[r2SCAN] La12SnSi5 (Immm): magnetic moment = 0.00 μB/atom
[r2SCAN] CePtSi2 (Cmcm): magnetic moment = 0.00 μB/atom